1. Ag(111) [Fm3̄m] on top of ZnS(111)B [F4̄3m], lattice match 2: r2SCAN+rVV10 shortest film–substrate distance 2.48 angstrom, interface dipole Δ -0.269 eV
2. GaAs(110) [F4̄3m] on top of Si(100) [Fd3̄m], lattice match 2: r2SCAN+rVV10 shortest film–substrate distance 2.32 angstrom
3. Fm-3m Au(110) on P63mc BeO(10-10): r2SCAN+rVV10 shortest film–substrate distance 2.50 angstrom, interface dipole Δ 0.633 eV
4. Co₂MnSn(100) [Fm3̄m] on top of BaZrO₃(100) [Pm3̄m]: r2SCAN+rVV10 shortest film–substrate distance 1.93 angstrom, interface dipole Δ 1.03 eV
5. YPt₂(110) [Fd3̄m] on top of Li₃Sb(110) [Fm3̄m], lattice match 2: r2SCAN+rVV10 shortest film–substrate distance 2.48 angstrom, interface dipole Δ 0.667 eV
6. InTe(100) [Fm3̄m] on top of ZnF₂(100) [P4₂/mnm]: r2SCAN+rVV10 shortest film–substrate distance 2.78 angstrom, interface dipole Δ -0.305 eV
7. P63/mmc Sr(0001) on Fd-3m Bi2Ru2O7(111): r2SCAN+rVV10 shortest film–substrate distance 2.31 angstrom
8. NiSi₂(111) [Fm3̄m] on top of HfO₂(101̄) [P2₁/c]: r2SCAN+rVV10 shortest film–substrate distance 1.67 angstrom, interface dipole Δ 0.868 eV